CuAl2 (I4/mmm)
functional: r²SCAN
maximum ρλ over the transport axes: 6.77 ×10⁻¹⁶ Ω m²

YNiZn (Pmma)
functional: r²SCAN
maximum ρλ over the transport axes: 25.9 ×10⁻¹⁶ Ω m²

LaAu (Cmcm, #63)
functional: r²SCAN
maximum ρλ over the transport axes: 18.3 ×10⁻¹⁶ Ω m²

CaNi6P4 (P-6m2)
functional: r²SCAN
maximum ρλ over the transport axes: 16.1 ×10⁻¹⁶ Ω m²

Mn3Te4 (C2/m, #12)
functional: r²SCAN
maximum ρλ over the transport axes: 31.7 ×10⁻¹⁶ Ω m²
transport spin polarization: 100 %

YNb2Co9 (R-3m, #166)
functional: r²SCAN
maximum ρλ over the transport axes: 20.0 ×10⁻¹⁶ Ω m²
transport spin polarization: 28 %

Ti4AuSiN2 (P-6m2, #187)
functional: r²SCAN
maximum ρλ over the transport axes: 60.4 ×10⁻¹⁶ Ω m²

FeRhIr4 (Pmmm, #47)
functional: r²SCAN
maximum ρλ over the transport axes: 10.1 ×10⁻¹⁶ Ω m²
transport spin polarization: 5 %

Pd5Te (C2/m, #12)
functional: r²SCAN
maximum ρλ over the transport axes: 23.0 ×10⁻¹⁶ Ω m²

Zn3Ga2Al (P63/mmc, #194)
functional: r²SCAN
maximum ρλ over the transport axes: 7.51 ×10⁻¹⁶ Ω m²

SrMgCu2Zn (Imm2, #44)
functional: r²SCAN
maximum ρλ over the transport axes: 14.0 ×10⁻¹⁶ Ω m²

Sc2Ir5InB2 (P4/mbm, #127)
functional: r²SCAN
maximum ρλ over the transport axes: 103 ×10⁻¹⁶ Ω m²

Tc2Br8F (P-1, #2)
functional: r²SCAN+rVV10
maximum ρλ over the transport axes: 263 ×10⁻¹⁶ Ω m²
transport spin polarization: 100 %

Cs3Ag2PdBr9 (P-3m1, #164)
functional: r²SCAN+rVV10
maximum ρλ over the transport axes: 64.8 ×10⁻¹⁶ Ω m²

YRh8P2 (C2/m, #12)
functional: r²SCAN
maximum ρλ over the transport axes: 26.0 ×10⁻¹⁶ Ω m²

HfAuZn (P63/mmc, #194)
functional: r²SCAN
maximum ρλ over the transport axes: 18.4 ×10⁻¹⁶ Ω m²